First-principles data

Calculations on Sn2AsSe (P4/mmm) with PBEsol with the coupling to phonons yield a Sommerfeld coefficient γ of 11.87 mJ/(mol K²).

Calculations on Li2RhGa (F-43m, #216) with PBEsol with the coupling to phonons yield a Sommerfeld coefficient γ of 3.89 mJ/(mol K²).

Calculations on Rh2HgBi3 (Fmm2, #42) with PBEsol with the coupling to phonons yield a Sommerfeld coefficient γ of 9.37 mJ/(mol K²).

With PBEsol with the coupling to phonons, we obtain for Ac3Sn (Pm-3m, #221) a Sommerfeld coefficient γ of 19.46 mJ/(mol K²).

Calculations on antiperovskite Sc3InN (Pm-3m) with PBEsol with the coupling to phonons yield a Sommerfeld coefficient γ of 6.25 mJ/(mol K²).

With PBEsol with the coupling to phonons, we obtain for D019 MgCd3 (P6_3/mmc, #194) a Sommerfeld coefficient γ of 4.03 mJ/(mol K²).

With PBEsol with the coupling to phonons, we obtain for Zr2Cu (I4/mcm, #140) a Sommerfeld coefficient γ of 29.20 mJ/(mol K²).

With PBEsol with the coupling to phonons, we obtain for Hf4MoPd (P4/mmm, #123) a Sommerfeld coefficient γ of 33.86 mJ/(mol K²).

With PBEsol with the coupling to phonons, we obtain for ThSi2-type YSi2 (I41/amd) a Sommerfeld coefficient γ of 5.15 mJ/(mol K²).

Calculations on CuZnSe2 (I-42d) with PBEsol with the coupling to phonons yield a Sommerfeld coefficient γ of 10.59 mJ/(mol K²).

With PBEsol with the coupling to phonons, we obtain for LaRhP (P63/mmc) a Sommerfeld coefficient γ of 17.29 mJ/(mol K²).

With PBEsol with the coupling to phonons, we obtain for AlB2-type yttrium diboride a Sommerfeld coefficient γ of 3.16 mJ/(mol K²).

Calculations on LiCePd2P2 (P-3m1, #164) with PBEsol with the coupling to phonons yield a Sommerfeld coefficient γ of 19.46 mJ/(mol K²).

Calculations on MgGa2 (P-62m, #189) with PBEsol with the coupling to phonons yield a Sommerfeld coefficient γ of 3.50 mJ/(mol K²).

Calculations on Zr6AuBi (Pm-3, #200) with PBEsol with the coupling to phonons yield a Sommerfeld coefficient γ of 16.94 mJ/(mol K²).

Calculations on fcc palladium hydride with PBEsol with the coupling to phonons yield a Sommerfeld coefficient γ of 3.06 mJ/(mol K²).

Calculations on LiPdAl2 (Fm-3m, #225) with PBEsol with the coupling to phonons yield a Sommerfeld coefficient γ of 2.73 mJ/(mol K²).

Calculations on LaTc4Si2 (Cmmm, #65) with PBEsol with the coupling to phonons yield a Sommerfeld coefficient γ of 23.05 mJ/(mol K²).

Calculations on TcBe2 (P6_3/mmc, #194) with PBEsol with the coupling to phonons yield a Sommerfeld coefficient γ of 4.19 mJ/(mol K²).

With PBEsol with the coupling to phonons, we obtain for BaAg2 (Imma) a Sommerfeld coefficient γ of 2.79 mJ/(mol K²).

Calculations on Mg2Ir3Ge (Cmmm, #65) with PBEsol with the coupling to phonons yield a Sommerfeld coefficient γ of 2.87 mJ/(mol K²).

With PBEsol with the coupling to phonons, we obtain for LaIrAlSi (Cmcm, #63) a Sommerfeld coefficient γ of 10.89 mJ/(mol K²).

Calculations on TlPb3Se3S (Pm-3m, #221) with PBEsol with the coupling to phonons yield a Sommerfeld coefficient γ of 9.44 mJ/(mol K²).

Calculations on SrCaHg4 (P6/mmm) with PBEsol with the coupling to phonons yield a Sommerfeld coefficient γ of 11.66 mJ/(mol K²).

Calculations on LiAgBe4 (F-43m, #216) with PBEsol with the coupling to phonons yield a Sommerfeld coefficient γ of 2.65 mJ/(mol K²).

With PBEsol with the coupling to phonons, we obtain for SrAsH (Cmcm, #63) a Sommerfeld coefficient γ of 3.30 mJ/(mol K²).

With PBEsol with the coupling to phonons, we obtain for Tc2Be (I4/mcm, #140) a Sommerfeld coefficient γ of 5.74 mJ/(mol K²).

Calculations on Sr2Ge2Bi (Cmmm, #65) with PBEsol with the coupling to phonons yield a Sommerfeld coefficient γ of 7.88 mJ/(mol K²).

Calculations on HfHgBi (P4/nmm, #129) with PBEsol with the coupling to phonons yield a Sommerfeld coefficient γ of 3.26 mJ/(mol K²).

With PBEsol with the coupling to phonons, we obtain for Ba2AlGeSi2 (P-6m2, #187) a Sommerfeld coefficient γ of 11.92 mJ/(mol K²).

With PBEsol with the coupling to phonons, we obtain for Rh4Hg3Sn (Im-3m, #229) a Sommerfeld coefficient γ of 10.34 mJ/(mol K²).

With PBEsol with the coupling to phonons, we obtain for hexagonal zirconium monophosphide a Sommerfeld coefficient γ of 1.73 mJ/(mol K²).